DFT results

formula  space group  case  method  remark  result
Mn (010)  No. 63  t_film = 13.7 Å  PET-MAD-S 1.6 (machine-learned potential)  -  surface energy per unit area 3.4 J/m²
Sc5RhAu4 (110)  No. 123  t_film = 9.4 Å  LDA  doubtful  DOS within ~0.2 eV of E_F 0.806 states/eV per atom
Cs2TlVSe4 (100)  No. 121  t_film = 8.4 Å  HISS  -  calculated smallest valence-to-conduction band gap at the same k-point 2.867 eV
Zr2BiAs  No. 194  Sb-for-Bi substitution, on 1 of 8 sublattice sites  optB88-vdW  -  DOS within ~0.4 eV of E_F 0.363 states/eV per atom